Density: theory against experiment

antifluorite Be2C: calculated: r²SCAN 2.47 g/cm³; HSE 2.5 g/cm³; GGA-PBEsol 2.486 g/cm³; DFT-LDA 2.57 g/cm³; GGA-PBE 2.46 g/cm³ | measured: 2.43 g/cm³ (antifluorite)
Nd2PdO4 (I4/mmm): calculated: GGA-PBE 7.566 g/cm³; GGA-PBEsol 8.198 g/cm³; r²SCAN 7.68 g/cm³ | measured: 7.654 g/cm³ (X-ray density, X-ray powder diffraction)
Pu5Os3 (I4/mcm): calculated: r²SCAN 16.95 g/cm³ | measured: 17.48 g/cm³ (W5Si3 type, X-ray density)
monoclinic ReO2 (P21/c): calculated: r²SCAN 11.14 g/cm³; GGA-PBE 10.99 g/cm³ | measured: 11.4 g/cm³ (distorted rutile)
AmO (Fm-3m): calculated: r²SCAN 13.43 g/cm³ | measured: 13.397 g/cm³ (fcc)
A15 Cr3Si: calculated: GGA-PBEsol 6.87 g/cm³; GGA-PBE 6.65 g/cm³; r²SCAN 6.799 g/cm³ | measured: 6.52 g/cm³ (A15, pycnometric); 6.429 g/cm³ (X-ray); 6.4 g/cm³; 6.46 g/cm³ (X-ray density)
PtAs2 (Pa-3): calculated: HSE 10.71 g/cm³; GGA-PBE 10.3 g/cm³; GGA-PBEsol 10.7 g/cm³; PBE+D3(BJ) 10.65 g/cm³; r²SCAN 10.56 g/cm³ | measured: 10.5 g/cm³ (sperrylite, mineral specific gravity); 10.58 g/cm³ (pyrite)
Ba3(AsO4)2 (R-3m): calculated: r2SCANh 5.61 g/cm³; r2SCAN+rVV10 5.67 g/cm³; HSE 5.55 g/cm³; r²SCAN 5.57 g/cm³; GGA-PBEsol 5.671 g/cm³ | measured: 5.6 g/cm³ (trigonal); 5.612 g/cm³ (trigonal)